First-principles data

formula	symmetry	system	theory	result
NiZn$_{2}$SeO$_{6}$	C2/c	-	r2SCAN+U	number of electrons in occupied 3d states per Zn atom 9.9; DOS-weighted average of E − E$_{VBM}$ over occupied Zn 3d states -5.04 eV; number of electrons in occupied 3d states per Ni atom 8.2; DOS-weighted average of E − E$_{VBM}$ over occupied Ni 3d states -2.58 eV; number of electrons in occupied 4p states per Se atom 1.4; DOS-weighted average of E − E$_{VBM}$ over occupied Se 4p states -7.27 eV
scandium hafnium iridium germanide Sc$_{2}$HfIr$_{3}$Ge$_{3}$	Amm2	193Ir Mössbauer effect	r²SCAN	site-averaged isomer shift δ$_{IS}$ (rel. to Ir metal) -0.17 mm/s